DFT results

Ti(N3)Cl3 (P-1); r2SCAN+D4; Cl EFG Vzz: -6.83 10²¹ V/m²; Cl quadrupolar asymmetry parameter ηQ: 0.93; ν_NQR(³⁵Cl): 7.67 MHz; CQ(³⁵Cl): 13.50 MHz
cyanogen chloride (CNCl) (Pmmn); r2SCAN+D4; Cl EFG Vzz: 40.79 10²¹ V/m²; Cl quadrupolar asymmetry parameter ηQ: 0.01; ν_NQR(³⁵Cl): 40.29 MHz; CQ(³⁵Cl): 80.59 MHz
hydrogen chloride (HCl) (P-6c2); r2SCAN+D4; Cl EFG Vzz: 29.92 10²¹ V/m²; Cl quadrupolar asymmetry parameter ηQ: 0.11; ν_NQR(³⁵Cl): 29.61 MHz; CQ(³⁵Cl): 59.11 MHz
AgBr5Cl4 (I-4); r2SCAN+rVV10; Cl EFG Vzz: 34.58 10²¹ V/m²; Cl quadrupolar asymmetry parameter ηQ: 0.27; ν_NQR(³⁵Cl): 34.56 MHz; CQ(³⁵Cl): 68.31 MHz
BrCl3 (R-3); r2SCAN+rVV10; Cl EFG Vzz: 55.55 10²¹ V/m²; Cl quadrupolar asymmetry parameter ηQ: 0.01; ν_NQR(³⁵Cl): 54.87 MHz; CQ(³⁵Cl): 109.73 MHz
Se2S2Cl2 (C2/c); r2SCAN+D4; Cl EFG Vzz: 37.52 10²¹ V/m²; Cl quadrupolar asymmetry parameter ηQ: 0.08; ν_NQR(³⁵Cl): 37.10 MHz; CQ(³⁵Cl): 74.13 MHz
AlSO2Cl3 (P-1); r2SCAN+D4; Cl EFG Vzz: 32.08 10²¹ V/m²; Cl quadrupolar asymmetry parameter ηQ: 0.01; ν_NQR(³⁵Cl): 31.69 MHz; CQ(³⁵Cl): 63.38 MHz
phosphonitrilic chloride (PNCl2) (I-42d); r2SCAN+D4; Cl EFG Vzz: 28.65 10²¹ V/m²; Cl quadrupolar asymmetry parameter ηQ: 0.06; ν_NQR(³⁵Cl): 28.31 MHz; CQ(³⁵Cl): 56.59 MHz
tritellurium dichloride (Te3Cl2) (P2/c); r2SCAN+D4; Cl EFG Vzz: 17.42 10²¹ V/m²; Cl quadrupolar asymmetry parameter ηQ: 0.17; ν_NQR(³⁵Cl): 17.29 MHz; CQ(³⁵Cl): 34.40 MHz
GaBrCl2 (C2/m); DFT-r2SCAN; Cl EFG Vzz: 21.42 10²¹ V/m²; Cl quadrupolar asymmetry parameter ηQ: 0.05; ν_NQR(³⁵Cl): 21.17 MHz; CQ(³⁵Cl): 42.31 MHz
thorium dichloride (ThCl2) (P-3m1), element: Cl; DFT-r2SCAN; Cl EFG Vzz: 1.43 10²¹ V/m²; Cl quadrupolar asymmetry parameter ηQ: 0.00; CQ(³⁵Cl): 2.82 MHz; ν_NQR(³⁵Cl): 1.41 MHz
CICl4 (I4/mmm); r2SCAN+D4; Cl EFG Vzz: 41.30 10²¹ V/m²; Cl quadrupolar asymmetry parameter ηQ: 0.01; ν_NQR(³⁵Cl): 40.79 MHz; CQ(³⁵Cl): 81.58 MHz